Computed values

1. interstitial H near the interface of amorphous Al2O3 on ZnO(11-20), 5.5 Å deep on the ZnO side of interface 1, q = +1 bonds to 1 O, q = -1 bonds to 3 Zn: r2SCAN meta-GGA (remark: one site in one model; a metastable level in HSE06; the same calculation in HSE06 missed its lab check) E_t − E_v (0/-1), ZnO 1.18 eV